{"compound": "hexagonal CrPdP", "space_group": "P-62m, hexagonal", "method": "DFT-PBEsol", "ΔEf [eV per atom]": -0.4}
{"compound": "tetragonal CoPt4", "space_group": "I4/mmm, tetragonal", "method": "DFT (r2SCAN)", "atomic volume [Å3/atom]": 15}
{"compound": "trigonal Cs4Rb2MgV2O8Te", "space_group": "P-3m1, trigonal", "method": "an optimally tuned hybrid with spin-orbit coupling", "calculated energy band gap [eV]": 3.8}
{"compound": "tetragonal Ba3(O2)4", "space_group": "I4/mmm, tetragonal", "method": "DFT (r2SCAN)", "remark": "the magnetic order is undecided", "net spin moment [Bohr magnetons per atom]": 0.0}